* glassy In0.47Zn0.27Zr0.16Ga0.1O1.45: r²SCAN+rVV10 (remark: a learned potential made the glass; this method failed its lab check; its conductivities tend to be low) thermal conductivity (Allen-Feldman, 600 K) 0.933 W m-1 K-1
* glassy La0.59Al0.31Hf0.1O1.55: r²SCAN+rVV10 (remark: a learned potential made the glass; this method failed its lab check; its conductivities tend to be low) thermal conductivity (Allen-Feldman, 100 K) 0.390 W m-1 K-1, thermal conductivity (Allen-Feldman, 150 K) 0.523 W m-1 K-1, thermal conductivity (Allen-Feldman, 200 K) 0.614 W m-1 K-1, thermal conductivity (Allen-Feldman, 250 K) 0.677 W m-1 K-1, thermal conductivity (Allen-Feldman, 400 K) 0.771 W m-1 K-1, thermal conductivity (Allen-Feldman, 500 K) 0.800 W m-1 K-1
* glassy aluminum zirconium oxynitride (Al0.94Zr0.06O1.27N0.173): r²SCAN+rVV10 (remark: a learned potential made the glass; this method failed its lab check; its conductivities tend to be low) thermal conductivity (Allen-Feldman, 600 K) 1.79 W m-1 K-1
* amorphous Nb37La36Hf27 oxide: r²SCAN+rVV10 (remark: a learned potential made the glass; this method failed its lab check; its conductivities tend to be low) thermal conductivity (Allen-Feldman, 600 K) 0.868 W m-1 K-1
* amorphous Sb48Te35Se17: r²SCAN+rVV10 (remark: a learned potential made the glass; this method failed its lab check; its conductivities tend to be low) thermal conductivity (Allen-Feldman, 100 K) 0.154 W m-1 K-1, thermal conductivity (Allen-Feldman, 150 K) 0.160 W m-1 K-1, thermal conductivity (Allen-Feldman, 200 K) 0.163 W m-1 K-1, thermal conductivity (Allen-Feldman, 250 K) 0.164 W m-1 K-1, thermal conductivity (Allen-Feldman, 400 K) 0.166 W m-1 K-1, thermal conductivity (Allen-Feldman, 500 K) 0.166 W m-1 K-1
* glassy In0.5Al0.27Sn0.23O1.61: r²SCAN+rVV10 (remark: a learned potential made the glass; this method failed its lab check; its conductivities tend to be low) thermal conductivity (Allen-Feldman, 100 K) 0.411 W m-1 K-1, thermal conductivity (Allen-Feldman, 150 K) 0.553 W m-1 K-1, thermal conductivity (Allen-Feldman, 200 K) 0.655 W m-1 K-1, thermal conductivity (Allen-Feldman, 250 K) 0.728 W m-1 K-1, thermal conductivity (Allen-Feldman, 400 K) 0.843 W m-1 K-1, thermal conductivity (Allen-Feldman, 500 K) 0.878 W m-1 K-1
* amorphous Hf62Mg17Zr15Si6 oxynitride with 11% N: r²SCAN+rVV10 (remark: a learned potential made the glass; this method failed its lab check; its conductivities tend to be low) thermal conductivity (Allen-Feldman, 600 K) 0.940 W m-1 K-1
* amorphous Si51Al34La15 oxynitride with 39% N: r²SCAN+rVV10 (remark: a learned potential made the glass; this method failed its lab check; its conductivities tend to be low) thermal conductivity (Allen-Feldman, 100 K) 0.400 W m-1 K-1, thermal conductivity (Allen-Feldman, 150 K) 0.606 W m-1 K-1, thermal conductivity (Allen-Feldman, 200 K) 0.761 W m-1 K-1, thermal conductivity (Allen-Feldman, 250 K) 0.875 W m-1 K-1, thermal conductivity (Allen-Feldman, 400 K) 1.07 W m-1 K-1, thermal conductivity (Allen-Feldman, 500 K) 1.14 W m-1 K-1